Crystal & Symmetry & Functional & Calculated VBM–CBM gap [eV] \\
\hline
MgZn$_5$Se$_6$ & P3m1 & HSE06 & 2.6 \\